crystal; symmetry; case; method; formation energy [eV atom⁻¹]; experiment
Sc3WO6; R-3; -; r2SCAN+U; -3.32; -
YNiCoO4; Pnma; -; r2SCAN+U; -2.15; -
Ti2GeO3; P4/mmm; -; r2SCAN+U; -2.27; -
Ba2C3; Cmce; -; r2SCAN; -0.14; -
MgBaS2; Pnma; -; r2SCAN+rVV10; -2.05; -
Au5Fe2As3; Pm; -; r2SCAN+rVV10; 0.01; -
BiPt2NaFr3Sb3; Pm; -; r2SCAN+rVV10; -0.49; -
Nb3As4; C2/m; -; r2SCAN+rVV10; -0.71; -
Sn2Cu2O5; P42; -; r2SCAN+rVV10; -1.32; -
BeNi3Si4; R-3m; -; r2SCAN; -0.43; -
YBO3; P21; -; r2SCAN; -3.27; -
P4S10; P-1; -; r2SCAN+rVV10; -0.21; formation enthalpy -308.9 kJ/mol (298 K)
Cu8Si25; R-3m; without spin polarization; r2SCAN; 0.07; -
NbGdSiN4; Pna21; -; r2SCAN; -1.34; -
TiSi2N4; Fd-3m; -; r2SCAN; -1.13; -
Zn3CrN4; P-43m; -; r2SCAN; -0.22; -
Ir2BaSi2; I4/mmm; without spin polarization; r2SCAN; -0.63; -
Sn2AlCu; Cmce; -; r2SCAN; -0.02; -
FeWSi; Pnma; -; r2SCAN; -0.17; -
Fe5Si2S; R-3m; -; r2SCAN; -0.19; -
RuSiO5; P21; -; r2SCAN+rVV10; -1.77; -
KPF6; R-3; -; r2SCAN; -3.02; KPF6 (phase not stated): formation enthalpy -2350.6 kJ/mol
GaCdAsO; Pca21; -; r2SCAN+rVV10; -0.93; -
HfIn2O5; Pnma; -; r2SCAN; -2.47; -